According to r2SCAN on r2SCAN+rVV10 geometries, intact adsorbed pyridine on Si3N4 (amorphous, 4.3 NH2 + 4.3 NH per nm²) (coverage 0.86 per nm²) (remark: one small patch, and a learned potential made the glass; the surface is metastable, as it has a lower form) has an adsorbate-induced VL shift vs. the surface before adsorption of -0.56 eV. According to r2SCAN on r2SCAN+rVV10 geometries, intact adsorbed SiMe3Cl on clean amorphous InGaZnO4 surface (coverage 0.86 per nm²) (remark: one small patch, and a learned potential made the glass; at best metastable, as a reacted form is lower) has an adsorbate-induced VL shift vs. the surface before adsorption of -1.12 eV.